Calculated properties

CdHg5Se2Te4 (C2) was studied in r2SCAN+D3(BJ)-ATM, where its ΔE$_{mix}$ vs. I$\bar{4}$m2 Hg$_{3}$SeTe$_{2}$ and I$\bar{4}$m2 Cd$_{3}$SeTe$_{2}$ equals -1.410 meV per atom.
Cd$_{3}$Hg$_{3}$Se$_{2}$Te$_{4}$ (C222) was studied in r2SCAN+D3(BJ)-ATM, where its ΔE$_{mix}$ vs. I$\bar{4}$m2 Hg$_{3}$SeTe$_{2}$ and I$\bar{4}$m2 Cd$_{3}$SeTe$_{2}$ equals 4.485 meV per atom.